Calculated properties

an O vacancy near the interface of amorphous Al2O3 on amorphous In3GaZn2O8 (1.4 Å into the amorphous Al2O3 from interface 2, at a site bonded to 3 Al) was studied in HISS (remark: one site in one model; one charge is only metastable; a nearby site is lower; a lower state of another sort isn't counted; includes a wider rearrangement of the stack; a lower structure may be missing; the same calculation in HSE06 missed its lab check), where its transition level above valence band of amorphous In3GaZn2O8 (+2/0) equals 3.57 eV. an O vacancy with 2 N in place of 2 O beside it near the interface of amorphous HfO2 on amorphous In3GaZn2O8 (0.1 Å into the amorphous HfO2 from interface 1) was studied in r²SCAN (remark: one site in one model; one charge is only metastable; the glass itself may hold the carrier; the defect moves or rebonds away from this site; a nearby site is lower; a lower state of another sort isn't counted; includes a wider rearrangement of the stack; the same calculation in HSE06 missed its lab check), where its transition level above valence band of amorphous In3GaZn2O8 (+3/+2) equals 1.85 eV.